Computed values

At the CCSD(T)//ωB97X-D3(BJ) level, dissociative electron attachment to gas-phase Ir(CO)₃ producing Ir(CO)₂⁻ and CO (remark: not checked against measurements) shows a thermochemical threshold at 0 K of -0.83 eV.
At the HSE06 on r2SCAN geometries level, an O atom (bonded to 1 In and 3 Zn; 3.43 Å from the defect) at interstitial H (charge -1; as a hydroxyl; nearest metals Zn at 2.3 Å, Zn at 2.6 Å, Zn at 2.6 Å, In at 2.7 Å and Zn at 2.9 Å) in melt-quenched amorphous InGaZnO₄ (quench rate 3 K/ps) (remark: such values missed their lab check; a learned potential made the glass; metals trap two of the electrons, and in HSE06 such forms are almost never as stable as charge +1; includes a lasting rearrangement of the glass) shows a C_Q(¹⁷O) of 3.36 MHz.
According to GGA-PBEsol, polar o-ZrO₂ with 3.12% of the cations replaced by Mg and 1.56% of the O sites left vacant as compensation ((111) film at +2% biaxial strain, one quasi-random Zr31MgO63 cell, uniform polarization reversal through the tetragonal structure) (remark: not checked against measurements) has a polarization switching barrier of 20.0 meV per formula unit, an energy of the polarization-reversed state with respect to the starting state, for a fixed dopant arrangement of 4.5 meV per formula unit and a switched charge density along c divided by two (Ps) of 44.1 μC/cm2.
According to RPBE//r2SCAN+rVV10, the reaction HCl(g) → Cl(surface) + 1/2 H2(g) on Cl-covered Pt(111) at a coverage of 15.0 Cl atoms/nm², starting from the clean surface (0.80 nm² cell) (remark: r2SCAN+rVV10 missed its lab check; a rebuilt layer, which a real surface needn't reach; r2SCAN+rVV10's magnetism here may be an artefact) has a mean energy of reaction for building up this coverage from zero of 0.34 eV.